{"compound": "polar orthorhombic (Pca21) ZrO2 with Ge on 9.38% of the cation sites", "system": "zero pressure, one Zr29Ge3O64 SQS", "method": "r2SCAN+rVV10", "remark": "the polar phase is strongly distorted", "volumetric mass density [g cm⁻³]": 5.974, "effective infrared-active mode frequency [cm-1]": 262}
{"compound": "RhSi", "space_group": "#62", "system": "O atoms dispersed at random in the lattice interstices, concentration of 3.0 per 100 host sites", "method": "GGA-PBEsol", "remark": "many defects may have changed form on relaxing", "crystallographic density Dx [g cm⁻³]": 7.91, "volumetric strain with respect to the ideal crystal with an equal number of sites (error bar of at least 0.5 percentage points) [%]": 2.5}
{"compound": "wurtzite-type AlN with calcium substituted on 25% and tantalum on 12.5% of the cation sites", "system": "zero pressure, one Al30Ca12Ta6N48 SQS", "method": "r2SCAN+rVV10", "volumetric mass density [g cm⁻³]": 4.284, "effective polar phonon frequency perpendicular to the c axis [cm-1]": 511, "effective IR-active phonon frequency for E ∥ c [cm-1]": 438}
{"compound": "polar orthorhombic (Pca21) HfO2 with Ca on 3.12% of the cation sites and compensating vacancies on 1.56% of the O sites", "system": "(001) film at -3% biaxial strain, one quasi-random Hf31CaO63 cell", "method": "r2SCAN+rVV10", "volumetric mass density [g cm⁻³]": 10.685, "effective infrared-active mode frequency [cm-1]": 333}
{"compound": "wurtzite AlN alloyed with Gd at 33.3% of the cation sites", "system": "(0001) thin film under +2% biaxial strain, one quasirandom Al32Gd16N48 supercell", "method": "r2SCAN+rVV10", "volumetric mass density [g cm⁻³]": 5.402, "effective polar phonon frequency perpendicular to the c axis [cm-1]": 504, "effective IR-active phonon frequency for E ∥ c [cm-1]": 417}
{"compound": "vacancy-compensated Gd-doped Pca2₁ HfO2, Gd on 6.25% of cation sites and vacancies on 1.56% of O sites", "system": "(111) thin film under +3% biaxial strain, one quasirandom Hf30Gd2O63 supercell", "method": "r2SCAN+rVV10", "volumetric mass density [g cm⁻³]": 9.988, "effective infrared-active mode frequency [cm-1]": 256}
{"compound": "Rh", "space_group": "#225", "system": "B atoms dispersed at random in the lattice interstices, concentration of 5.8 per 100 host sites", "method": "GGA-PBEsol", "crystallographic density Dx [g cm⁻³]": 12.3, "volumetric strain with respect to the ideal crystal with an equal number of sites (error bar of at least 0.5 percentage points) [%]": 3.7}
{"compound": "wurtzite Al0.75Sc0.25N alloyed with Ga at 16.7% of the cation sites", "system": "(0001) thin film under +1% biaxial strain, one quasirandom Al28Sc12Ga8N48 supercell", "method": "r2SCAN+rVV10", "volumetric mass density [g cm⁻³]": 3.796, "effective polar phonon frequency perpendicular to the c axis [cm-1]": 595, "effective IR-active phonon frequency for E ∥ c [cm-1]": 493}